DFT results

At the r2SCAN level, Sr₂Pd₆BAs (R3̄m) shows a shear modulus of 32.9 GPa, a Young's modulus of 89.3 GPa, a Poisson's ratio σ of 0.36, a calculated density of 8.06 g/cm3, a bulk modulus of 105 GPa and an elastic anisotropy (universal index) of 0.74.
At the r2SCAN level, La3Ni4Ga4 (I-43m) shows a shear modulus of 39.3 GPa, a Young's modulus of 104 GPa, a Poisson's ratio σ of 0.32, a calculated density of 7.41 g/cm3, a bulk modulus of 96.0 GPa and an elastic anisotropy (universal index) of 0.00.
At the r2SCAN level, Ti₂Pd₃ (C2/m) shows a shear modulus of 49.5 GPa, a Young's modulus of 135 GPa, a Poisson's ratio σ of 0.37, a calculated density of 9.01 g/cm3, a bulk modulus of 167 GPa and an elastic anisotropy (universal index) of 2.2.
According to r2SCAN, Mg₅Pd₄Zn₄ (I4/m) has a shear modulus of 22.9 GPa, a Young's modulus of 63.1 GPa, a Poisson's ratio σ of 0.38, a calculated density of 6.19 g/cm3, a bulk modulus of 85.6 GPa and an elastic anisotropy (universal index) of 2.6.